Simulation summary

hydroxylated monoclinic HfO2(-111) surface (2.3 terminal OH/nm², 2.3 bridging OH/nm²), Si atom (in C3H9Si; bonded to 3 C, and to O of the surface) of reacted SiMe3F (split into C3H9Si (on O) and F (on Hf)), surface coverage 0.76 nm⁻²
functional: r2SCAN+rVV10
remark: other products may be lower
smallest bond length d(Si–C): 1.85 Å
d_max(Si–C): 1.86 Å
silicon–oxygen bond distance to the surface: 1.69 Å
height relative to the topmost heavy atom of the surface before adsorption: 1.6 Å

unterminated 4H-SiC(11-20) surface, surface Si atom (bonded to 3 C, and to O of the adsorbate; level with the adsorbate-free surface's top heavy atom) beside reacted EtOH (split into C2H5O (on Si) and H (on C)), surface coverage 0.93 nm⁻²
functional: r2SCAN+rVV10
remark: other products may be lower
smallest bond length d(Si–C): 1.82 Å
d_max(Si–C): 1.95 Å
surface–adsorbate Si–O bond length: 1.65 Å

AlN(0001), with three F for every four top Al atoms, Si atom (bonded to 3 C and N) of intact adsorbed SiMe3(NMe2), coverage 1.00 per nm²
functional: r2SCAN+rVV10
remark: the slab has an unscreened polarization field; a bond of the surface opens
smallest bond length d(Si–C): 1.85 Å
d_max(Si–C): 1.88 Å
d(Si–N): 1.91 Å
height relative to the topmost heavy atom of the surface before adsorption: 1.5 Å